Computed values

Within revTPSS, the (1 1 0) surface of magnesium germanium nitride (I-42d, #122) (6.6 Å film) (remark: doubtful: it includes the strain energy of another functional's geometry) is found to have a surface energy of 1.82 J/m².